First-principles data

compound; space group; system; functional; remark; ²⁷Al isotropic hyperfine coupling constant [MHz]; ²⁷Al dipolar hyperfine coupling b (A_∥ = a_iso + 2b) [MHz]
wurtzite AlN; P63mc; S on N's site next to Zn on Al's site, charge +1, spin 1/2, about Cs symmetry, nucleus: Al with 4 N at 1.87 to 1.91 Å, 1.91 Å from the atom with the most spin, mean of 2 alike; r2SCAN on HSE06 geometries; the isotropic part lacks core polarization; -20.8; 0.75